Simulation summary

Within r2SCAN+D3(BJ)-ATM, In3GaAlP5 (space group Cm) (at 2 GPa) is found to have a calculated electronic band gap of 1.73 eV.

Within PBEsol0, FeInF6 (space group No. 2) (-1.5% uniaxial strain along [11-20]) is found to have a net spin moment of 0.00 Bohr magnetons per atom.

ordered Mg0.5Zn0.5RhN (space group No. 123) was studied in AM05, where its average DOS within approximately ±0.2 eV of the Fermi level equals 0.640 states/eV per atom.

SnCuIr2 (space group No. 225) was studied in DFT (PBEsol), where its min. optical phonon freq. at Γ (imag. as negative) equals 123.6 cm⁻¹.